Computed values

Fe3NiAs2 (space group P4mm)
functional: r2SCAN
density: 7.85 g/cc
E_coh: 4.14 eV/atom
density of states at the Fermi energy: 0.40 per eV per atom

WOCl3 (space group P42/mnm)
functional: r2SCAN+rVV10
density: 4.70 g/cc
E_compound − E_competing phases: -21 meV per atom
E_coh: 4.52 eV/atom

MgSb₂As₂ (space group No. 14)
functional: r2SCAN
density: 5.10 g/cc
E_compound − E_competing phases: 36 meV per atom
E_coh: 2.75 eV/atom

Fe₅InO₉ (space group No. 150)
functional: r2SCAN
density: 5.69 g/cc
E_compound − E_competing phases: 46 meV per atom
E_coh: 5.09 eV/atom

NbBr₂Cl₂ (space group No. 8)
functional: r2SCAN+D4
density: 3.89 g/cc

cadmium thiogallate (CdGa₂S₄)
functional: r2SCAN
density: 3.95 g/cc
E_compound − E_competing phases: -30 meV per atom
E_coh: 3.50 eV/atom
measured: density = 3.97 g/cm³ (tetragonal chalcopyrite type, directly measured)

NaVTeO₆ (space group No. 1), non-spin-polarized
functional: r2SCAN
density: 3.92 g/cc
E_coh: 4.57 eV/atom

Fe₃O₂F₅ (space group No. 5)
functional: r2SCAN+U
density: 4.34 g/cc
E_compound − E_competing phases: 22 meV per atom

Cs₂CeCl₆ (cesium hexachlorocerate(IV)) (space group No. 87)
functional: PBE
density: 3.07 g/cc
E_coh: 3.70 eV/atom

CsAgCd2I6 (space group P21)
functional: r2SCAN+rVV10
density: 5.00 g/cc
E_coh: 2.33 eV/atom

Rb₅Tl₂In₂I₉ (space group No. 164)
functional: r2SCAN
density: 4.29 g/cc
E_compound − E_competing phases: 17 meV per atom
E_coh: 2.57 eV/atom

LaNi3Si3 (space group Pm-3n)
functional: r2SCAN
density: 5.49 g/cc
E_compound − E_competing phases: 284 meV per atom
E_coh: 4.97 eV/atom
density of states at the Fermi energy: 0.54 per eV per atom

IrTeI (space group No. 156)
functional: rev-vdW-DF2
density: 8.96 g/cc
E_compound − E_competing phases: 68 meV per atom

PaOs4B4 (space group P42/n)
functional: r2SCAN
density: 15.23 g/cc
E_coh: 7.48 eV/atom
density of states at the Fermi energy: 0.39 per eV per atom

CsRbCr2Br6 (space group P4/mmm)
functional: r2SCAN+rVV10
density: 4.58 g/cc
E_compound − E_competing phases: 3 meV per atom
E_coh: 3.24 eV/atom
density of states at the Fermi energy: 0.17 per eV per atom

defect chalcopyrite HgAl₂Te₄
functional: rev-vdW-DF2
density: 5.58 g/cc
E_compound − E_competing phases: -32 meV per atom
measured: density = 5.81 g/cm³ (defect chalcopyrite, structure assignment uncertain)

Fe3TiO6 (space group P1)
functional: r2SCAN+U
density: 4.89 g/cc

ZnSO4 (space group I-4)
functional: PBE
density: 2.80 g/cc
E_compound − E_competing phases: -62 meV per atom
E_coh: 4.19 eV/atom
measured: ZnSO4 (Pnma): cohesive energy = 2389 kJ/mol (atomisation enthalpy at 298 K); ZnSO4 (orthorhombic, Pnma): density = 3.8 g/cm³ (298 K)

AlZrF₇ (space group No. 74)
functional: PBE
density: 2.89 g/cc
E_compound − E_competing phases: 54 meV per atom
E_coh: 5.54 eV/atom

SrNpF₅ (space group No. 9)
functional: r2SCAN
density: 7.26 g/cc
E_coh: 5.70 eV/atom

NaOs₂P₂ (space group No. 139)
functional: r2SCAN
density: 9.89 g/cc
E_coh: 5.23 eV/atom
density of states at the Fermi energy: 0.50 per eV per atom

Sn₃Ir₂Te₃ (space group No. 148)
functional: r2SCAN+rVV10
density: 9.04 g/cc
E_compound − E_competing phases: 40 meV per atom
E_coh: 4.55 eV/atom

MnHf₂Te₂ (space group No. 139), non-spin-polarized
functional: r2SCAN+rVV10
density: 9.93 g/cc
E_coh: 4.76 eV/atom
density of states at the Fermi energy: 0.394 per eV per atom

Ga3AsS3 (space group Cm)
functional: r2SCAN
density: 4.00 g/cc
E_compound − E_competing phases: 22 meV per atom
E_coh: 3.58 eV/atom

Pb3I5Br (space group P-1)
functional: PBE
density: 3.70 g/cc
E_compound − E_competing phases: 18 meV per atom
E_coh: 2.56 eV/atom

LiFeSe₂ (space group No. 7)
functional: r2SCAN+rVV10
density: 4.03 g/cc
E_coh: 3.64 eV/atom

Ca₂CrOsO₆ (space group No. 148)
functional: r2SCAN
density: 6.22 g/cc
E_compound − E_competing phases: 19 meV per atom
E_coh: 5.70 eV/atom

NaCuF₅ (space group No. 4)
functional: r2SCAN
density: 3.60 g/cc
E_compound − E_competing phases: 41 meV per atom
E_coh: 3.14 eV/atom

Nb₂Re₂N₃ (space group No. 194)
functional: PBE
density: 12.69 g/cc
E_compound − E_competing phases: 77 meV per atom
E_coh: 7.13 eV/atom
density of states at the Fermi energy: 0.19 per eV per atom

SrLa₂Cu₂O₆ (space group No. 139)
functional: r2SCAN
density: 6.66 g/cc
E_compound − E_competing phases: 8 meV per atom
E_coh: 5.66 eV/atom

chalcopyrite ZnSiAs2 (space group I-42d)
functional: r2SCAN
density: 4.71 g/cc
E_compound − E_competing phases: -106 meV per atom
E_coh: 3.25 eV/atom
measured: density = 4.7 g/cm³ (chalcopyrite)

Ba₂Cu₂O₅ (space group No. 55)
functional: r2SCAN
density: 6.39 g/cc
E_compound − E_competing phases: 85 meV per atom
E_coh: 4.58 eV/atom
density of states at the Fermi energy: 0.26 per eV per atom